First-principles data

C$_{16}$H$_{12}$N$_2$S (No. 2) by r2SCAN+rVV10 => average QTAIM charge of C 0.11 e, average QTAIM charge of H 0.06 e, average QTAIM charge of N -1.31 e, average QTAIM charge of S 0.20 e
Zr$_3$Ni$_2$PdZn$_3$ (No. 189) by r2SCAN => average QTAIM charge of Zr 1.56 e, average QTAIM charge of Ni -1.33 e, average QTAIM charge of Pd -1.07 e, average QTAIM charge of Zn -0.31 e
Y2Pd5Ga5 (Pmmm) by r2SCAN => average QTAIM charge of Y 1.77 e, average QTAIM charge of Pd -0.78 e, average QTAIM charge of Ga 0.08 e
C$_{12}$H$_8$Cl$_2$O$_9$Pb$_2$S$_2$ (No. 2) by r2SCAN+rVV10 => average QTAIM charge of Pb 1.54 e, average QTAIM charge of H 0.22 e, average QTAIM charge of C 0.09 e, average QTAIM charge of O -1.35 e, average QTAIM charge of S 3.36 e, average QTAIM charge of Cl -0.25 e
K$_2$F$_{13}$ (No. 2) by r2SCAN => average QTAIM charge of K 0.93 e, average QTAIM charge of F -0.14 e
Tl$_4$Y$_3$PaTe$_8$ (No. 166) by r2SCAN+rVV10 => average QTAIM charge of Tl 0.49 e, average QTAIM charge of Y 1.83 e, average QTAIM charge of Pa 1.79 e, average QTAIM charge of Te -1.16 e
KTa$_2$Te$_4$ (No. 12) by r2SCAN+rVV10 => average QTAIM charge of K 0.78 e, average QTAIM charge of Ta 1.12 e, average QTAIM charge of Te -0.76 e
LaRh$_2$GaSi (No. 107) by r2SCAN => average QTAIM charge of La 1.59 e, average QTAIM charge of Rh -0.94 e, average QTAIM charge of Ga 0.02 e, average QTAIM charge of Si 0.28 e
EuAl$_2$Se$_4$ (No. 66) by r2SCAN+rVV10 => average QTAIM charge of Eu 1.50 e, average QTAIM charge of Al 2.23 e, average QTAIM charge of Se -1.49 e
HfV$_4$S$_8$ (No. 194) by r2SCAN => average QTAIM charge of Hf 2.20 e, average QTAIM charge of V 1.41 e, average QTAIM charge of S -0.98 e
ScAuZn$_2$ (No. 225) by r2SCAN => average QTAIM charge of Sc 1.49 e, average QTAIM charge of Au -1.34 e, average QTAIM charge of Zn -0.07 e
Cr$_3$Se$_3$S (No. 8) by r2SCAN => average QTAIM charge of Cr 1.24 e, average QTAIM charge of Se -0.91 e, average QTAIM charge of S -1.00 e
ScPd2Sb (Fm-3m) by r2SCAN => average QTAIM charge of Sc 1.61 e, average QTAIM charge of Pd -0.74 e, average QTAIM charge of Sb -0.13 e
Rb$_2$SrCl$_4$ (No. 55) by r2SCAN+rVV10 => average QTAIM charge of Rb 0.86 e, average QTAIM charge of Sr 1.63 e, average QTAIM charge of Cl -0.84 e
La2Pt4Ga3As (P-4m2) by r2SCAN => average QTAIM charge of La 1.68 e, average QTAIM charge of Pt -1.16 e, average QTAIM charge of Ga 0.47 e, average QTAIM charge of As -0.14 e
BaTiSe$_2$S (No. 123) by r2SCAN+rVV10 => average QTAIM charge of Ba 1.51 e, average QTAIM charge of Ti 1.78 e, average QTAIM charge of Se -1.09 e, average QTAIM charge of S -1.11 e
C$_8$H$_{18}$BBr$_2$NO$_2$ (No. 2) by r2SCAN+rVV10 => average QTAIM charge of C 0.27 e, average QTAIM charge of H 0.05 e, average QTAIM charge of B 1.87 e, average QTAIM charge of O -1.20 e, average QTAIM charge of N -1.30 e, average QTAIM charge of Br -0.59 e
Cs$_4$InBr$_5$ (No. 79) by r2SCAN+rVV10 => average QTAIM charge of Cs 0.83 e, average QTAIM charge of In 0.67 e, average QTAIM charge of Br -0.80 e
ZrCoCuSi$_2$ (No. 119) by r2SCAN => average QTAIM charge of Zr 1.61 e, average QTAIM charge of Co -0.43 e, average QTAIM charge of Cu -0.35 e, average QTAIM charge of Si -0.41 e
PdTe$_2$ (palladium ditelluride) (No. 205) by r2SCAN => average QTAIM charge of Pd -0.14 e, average QTAIM charge of Te 0.07 e
Pd2 Si2 Tm1 (I4/mmm, no. 139) by r2SCAN => average QTAIM charge of Tm 1.72 e, average QTAIM charge of Pd -0.85 e, average QTAIM charge of Si -0.01 e
Mg$_9$Si$_5$ (No. 167) by r2SCAN => average QTAIM charge of Mg 1.55 e, average QTAIM charge of Si -2.79 e
FeNiPd4 (C2/m) by r2SCAN => average QTAIM charge of Fe 0.71 e, average QTAIM charge of Ni 0.18 e, average QTAIM charge of Pd -0.22 e
Cr2TiSe4 (C2/m) by r2SCAN => average QTAIM charge of Cr 1.20 e, average QTAIM charge of Ti 1.50 e, average QTAIM charge of Se -0.98 e